Calculated properties

MgCd3S4 (space group P-43m); HSE06 hybrid DFT (remark: without LO-TO splitting); highest phonon wavenumber at q = 0 (without LO–TO splitting) 326 cm⁻¹
Cd₃ZnSeTe₃ (space group No. 160); Stillinger-Weber (force field) (remark: without LO-TO splitting); highest phonon wavenumber at q = 0 (without LO–TO splitting) 287 cm⁻¹
Cs₄Na₂Li₂TeSe₃ (space group No. 42), under 3 GPa pressure; DFT (PBEsol) (remark: without LO-TO splitting); highest phonon wavenumber at q = 0 (without LO–TO splitting) 324 cm⁻¹
Cs₅AgCl₄ (space group No. 139), +1.6% [001] uniaxial strain, lateral dimensions fixed; PET-MAD-S 1.6 (machine-learned potential) (remark: without LO-TO splitting); highest phonon wavenumber at q = 0 (without LO–TO splitting) 131 cm⁻¹
In₄AsBi₃ (space group No. 215); DFT (PBEsol) (remark: without LO-TO splitting); highest phonon wavenumber at q = 0 (without LO–TO splitting) 182 cm⁻¹
Ti₂SnS₂Se₄ (space group No. 156); r²SCAN+D3(BJ) (remark: without LO-TO splitting); highest phonon wavenumber at q = 0 (without LO–TO splitting) 353 cm⁻¹
Hf₃Si₃N₈ (space group No. 166); HSE06 hybrid DFT (remark: without LO-TO splitting); highest phonon wavenumber at q = 0 (without LO–TO splitting) 928 cm⁻¹
SrSn₂Ge₂ (space group No. 164); HSE06 hybrid DFT (remark: without LO-TO splitting); highest phonon wavenumber at q = 0 (without LO–TO splitting) 178 cm⁻¹
monoclinic As2Se3 (space group P21/c), -3% uniaxial strain along [001], other dimensions held; HSE06+D3(BJ) (remark: without LO-TO splitting); highest phonon wavenumber at q = 0 (without LO–TO splitting) 295 cm⁻¹
Li₅PS (space group No. 123), uniaxially strained by +0.8% along [001]; r2SCAN meta-GGA (remark: without LO-TO splitting); highest phonon wavenumber at q = 0 (without LO–TO splitting) 485 cm⁻¹
K2TlCl3 (space group Immm), +1.5% biaxial strain in the (100) plane, other dimensions held; DFT-LDA (remark: without LO-TO splitting); highest phonon wavenumber at q = 0 (without LO–TO splitting) 157 cm⁻¹
V₄Ga₂CN (space group No. 164); DFT (PBEsol) (remark: without LO-TO splitting); highest phonon wavenumber at q = 0 (without LO–TO splitting) 726 cm⁻¹